Computed values

At the r2SCAN level, Hf<sub>5</sub>Mn<sub>4</sub>Ni (P4/mmm) shows a worst-axis resistivity scaling figure of merit ρ<sub>0</sub> × λ of 136 ×10⁻¹⁶ Ω m².
According to r2SCAN, Pt<sub>5</sub>Cu<sub>3</sub> (Cmmm) has a worst-axis resistivity scaling figure of merit ρ<sub>0</sub> × λ of 9.84 ×10⁻¹⁶ Ω m².